{"formula": "N2O(a) → N2(a) + O(a) on Ru(0001) precovered with 1.3 hexafluoroacetylacetonato ligands/nm²", "case": "1.59 nm² cell, hfac: hexafluoroacetylacetonate", "xc": "optB88-vdW//rev-vdW-DF2", "remark": "the same calculation in rev-vdW-DF2 missed its lab check on clean surfaces' barriers; the clean surface's cell may differ in width", "difference in gas-referenced transition-state energy between the covered and clean surfaces (covered − clean) [eV]": 0.07}